A neutral native S interstitial (S_i) in Ni2CoRb2S4 [Fmmm, No. 69] (36-atom cell, from the pure elements) was studied in PBEsol, where its formation energy equals 0.60 eV.
Within PET-OMat-S (machine-learned potential), a neutral C vacancy in Lu5Ge3C [P63/mcm] (36-atom cell, from the pure elements) is found to have a formation energy of -0.16 eV.
A Fe substitutional on Cu (Fe_Cu) in Al7Cu2Ca3 [C2/m, No. 12] (1 in 6) was studied in r²SCAN, where its density of states within about 0.4 eV of the Fermi level equals 0.395 states/eV per atom, its spin polarisation near the Fermi level equals -7.82 %, its net spin moment of the cell equals 2.731 μB and its largest spin moment on one atom equals 2.633 μB.
Within PBEsol, WNb2Ge2 [P4/mbm, No. 127] is found to have an elastic constant C33 of 276.6 GPa, an elastic constant C44 of 136.6 GPa, a highest zone-centre vibration of the computed cell of 306.4 cm⁻¹, a Poisson's ratio (Hill average) of 0.285, a longitudinal speed of sound in a polycrystal of 5.706 km/s and a transverse speed of sound in a polycrystal of 3.127 km/s.